First-principles data

Co3CuN (space group Pm-3m) was studied in PET-OMat-S (machine-learned potential), where its longitudinal acoustic velocity (polycrystalline average) equals 6.024 km/s, its transverse wave speed cT in a polycrystalline solid equals 3.232 km/s and its Debye temperature derived from elastic moduli equals 493.3 K.
vacancy-ordered double perovskite Cs2SnCl6 (space group Fm-3m) was studied in PET-OMat-S (machine-learned potential), where its longitudinal acoustic velocity (polycrystalline average) equals 2.095 km/s, its transverse wave speed cT in a polycrystalline solid equals 1.168 km/s and its Debye temperature derived from elastic moduli equals 118.9 K.
SnCr3 (space group #223) was studied in PET-OMat-S (machine-learned potential), where its longitudinal acoustic velocity (polycrystalline average) equals 6.158 km/s, its transverse wave speed cT in a polycrystalline solid equals 3.106 km/s and its Debye temperature derived from elastic moduli equals 434.6 K.
Within DFT (PBEsol), Sr3SnSe (space group Pm-3m) is found to have a longitudinal acoustic velocity (polycrystalline average) of 3.745 km/s, a transverse wave speed cT in a polycrystalline solid of 2.202 km/s and a Debye temperature derived from elastic moduli of 216.7 K.
AuNi2 (space group #164) was studied in DFT (PBEsol), where its longitudinal acoustic velocity (polycrystalline average) equals 4.548 km/s, its transverse wave speed cT in a polycrystalline solid equals 2.145 km/s and its Debye temperature derived from elastic moduli equals 306.0 K.
AlAgPtSc (space group #216) was studied in MACE-MPA-0 (machine-learned potential), where its longitudinal acoustic velocity (polycrystalline average) equals 4.107 km/s, its transverse wave speed cT in a polycrystalline solid equals 1.622 km/s and its Debye temperature derived from elastic moduli equals 212.8 K.
Within DFT (PBEsol), Mg3GeO (space group #221) is found to have a longitudinal acoustic velocity (polycrystalline average) of 6.687 km/s, a transverse wave speed cT in a polycrystalline solid of 4.107 km/s and a Debye temperature derived from elastic moduli of 548.4 K.
Within DFT (PBEsol), Cs2PF6 (space group #225) is found to have a longitudinal acoustic velocity (polycrystalline average) of 2.578 km/s, a transverse wave speed cT in a polycrystalline solid of 1.262 km/s and a Debye temperature derived from elastic moduli of 155.7 K.
Co11Si5 (space group #221) was studied in MACE-MPA-0 (machine-learned potential), where its longitudinal acoustic velocity (polycrystalline average) equals 6.534 km/s, its transverse wave speed cT in a polycrystalline solid equals 2.824 km/s and its Debye temperature derived from elastic moduli equals 431.4 K.
Within EAM (force field), ZrCo5 (space group F-43m) is found to have a longitudinal acoustic velocity (polycrystalline average) of 5.606 km/s, a transverse wave speed cT in a polycrystalline solid of 2.750 km/s and a Debye temperature derived from elastic moduli of 395.4 K.
Within MACE-MPA-0 (machine-learned potential), InFeMnV (space group #216) is found to have a longitudinal acoustic velocity (polycrystalline average) of 4.958 km/s, a transverse wave speed cT in a polycrystalline solid of 2.643 km/s and a Debye temperature derived from elastic moduli of 361.9 K.
Ga2Mn3Si (space group #65) was studied in DFT (PBEsol), where its longitudinal acoustic velocity (polycrystalline average) equals 5.952 km/s, its transverse wave speed cT in a polycrystalline solid equals 3.167 km/s and its Debye temperature derived from elastic moduli equals 457.4 K.
Within MACE-MPA-0 (machine-learned potential), half-Heusler RhThSb is found to have a longitudinal acoustic velocity (polycrystalline average) of 4.287 km/s, a transverse wave speed cT in a polycrystalline solid of 2.149 km/s and a Debye temperature derived from elastic moduli of 245.7 K.
Within DFT (PBEsol), SmKS2 (space group #166) is found to have a longitudinal acoustic velocity (polycrystalline average) of 4.197 km/s, a transverse wave speed cT in a polycrystalline solid of 2.378 km/s and a Debye temperature derived from elastic moduli of 264.9 K.
Within PET-OMat-S (machine-learned potential), cesium hexachlorotantalate (space group #216) is found to have a longitudinal acoustic velocity (polycrystalline average) of 1.444 km/s, a transverse wave speed cT in a polycrystalline solid of 0.649 km/s and a Debye temperature derived from elastic moduli of 64.87 K.
SrCu3O4 (space group Pm-3n) was studied in SevenNet-l3i5 (machine-learned potential), where its longitudinal acoustic velocity (polycrystalline average) equals 5.994 km/s, its transverse wave speed cT in a polycrystalline solid equals 2.985 km/s and its Debye temperature derived from elastic moduli equals 440.3 K.
Within r2SCAN meta-GGA, NiMn2PdPt2Ru2 (space group #12) (remark: doubtful) is found to have a longitudinal acoustic velocity (polycrystalline average) of 5.135 km/s, a transverse wave speed cT in a polycrystalline solid of 2.842 km/s and a Debye temperature derived from elastic moduli of 392.7 K.
Within PET-OMat-S (machine-learned potential), Al2Li (space group #225) is found to have a longitudinal acoustic velocity (polycrystalline average) of 5.149 km/s, a transverse wave speed cT in a polycrystalline solid of 1.041 km/s and a Debye temperature derived from elastic moduli of 136.2 K.
LiBC4N4 (space group P-43m) was studied in PET-OMAD-S+D3(BJ) (machine-learned potential), where its longitudinal acoustic velocity (polycrystalline average) equals 5.299 km/s, its transverse wave speed cT in a polycrystalline solid equals 1.293 km/s and its Debye temperature derived from elastic moduli equals 173.8 K.
Within HSE06 hybrid DFT, NiPt2Ta (space group #139) is found to have a longitudinal acoustic velocity (polycrystalline average) of 4.943 km/s, a transverse wave speed cT in a polycrystalline solid of 2.604 km/s and a Debye temperature derived from elastic moduli of 356.6 K.
Within r2SCAN meta-GGA, Ni4FeV (space group #65) (remark: doubtful) is found to have a longitudinal acoustic velocity (polycrystalline average) of 6.146 km/s, a transverse wave speed cT in a polycrystalline solid of 3.255 km/s and a Debye temperature derived from elastic moduli of 487.1 K.
GaNiCr4S8 (space group #216) was studied in MACE-MPA-0 (machine-learned potential), where its longitudinal acoustic velocity (polycrystalline average) equals 5.444 km/s, its transverse wave speed cT in a polycrystalline solid equals 2.996 km/s and its Debye temperature derived from elastic moduli equals 383.0 K.
SnPtCd (space group #216) was studied in MACE-MPA-0 (machine-learned potential), where its longitudinal acoustic velocity (polycrystalline average) equals 3.124 km/s, its transverse wave speed cT in a polycrystalline solid equals 1.356 km/s and its Debye temperature derived from elastic moduli equals 161.7 K.
ZnIr7 (space group #225) was studied in HSE06 hybrid DFT, where its longitudinal acoustic velocity (polycrystalline average) equals 5.459 km/s, its transverse wave speed cT in a polycrystalline solid equals 3.124 km/s and its Debye temperature derived from elastic moduli equals 429.3 K.
Within PET-OMat-S (machine-learned potential), UPt4Au (space group F-43m) is found to have a longitudinal acoustic velocity (polycrystalline average) of 4.075 km/s, a transverse wave speed cT in a polycrystalline solid of 2.176 km/s and a Debye temperature derived from elastic moduli of 277.0 K.
Mo15Ta (space group #221) was studied in PET-OMAD-S (machine-learned potential), where its longitudinal acoustic velocity (polycrystalline average) equals 5.872 km/s, its transverse wave speed cT in a polycrystalline solid equals 2.894 km/s and its Debye temperature derived from elastic moduli equals 388.3 K.
AgRh7 (space group #225) was studied in GFN1-xTB (tight binding), where its longitudinal acoustic velocity (polycrystalline average) equals 4.586 km/s, its transverse wave speed cT in a polycrystalline solid equals 2.020 km/s and its Debye temperature derived from elastic moduli equals 276.5 K.
Within PET-OMat-S (machine-learned potential), Mg2SiSe4 (space group Fd-3m) is found to have a longitudinal acoustic velocity (polycrystalline average) of 4.948 km/s, a transverse wave speed cT in a polycrystalline solid of 2.752 km/s and a Debye temperature derived from elastic moduli of 322.0 K.
ZrRuMnAl (space group F-43m) was studied in MACE-MPA-0 (machine-learned potential), where its longitudinal acoustic velocity (polycrystalline average) equals 5.899 km/s, its transverse wave speed cT in a polycrystalline solid equals 3.342 km/s and its Debye temperature derived from elastic moduli equals 442.6 K.
NiMnCo2Ru4 (space group #38) was studied in r2SCAN meta-GGA (remark: doubtful), where its longitudinal acoustic velocity (polycrystalline average) equals 5.943 km/s, its transverse wave speed cT in a polycrystalline solid equals 3.273 km/s and its Debye temperature derived from elastic moduli equals 468.8 K.
Within PET-OMat-S (machine-learned potential), Rh2MnMg (space group #225) (on the lattice of MgTaRh2) is found to have a longitudinal acoustic velocity (polycrystalline average) of 4.277 km/s, a transverse wave speed cT in a polycrystalline solid of 2.341 km/s and a Debye temperature derived from elastic moduli of 311.2 K.
Within DFT (PBEsol), CuTlF3 (space group #221) (remark: doubtful) is found to have a longitudinal acoustic velocity (polycrystalline average) of 3.983 km/s, a transverse wave speed cT in a polycrystalline solid of 1.902 km/s and a Debye temperature derived from elastic moduli of 267.6 K.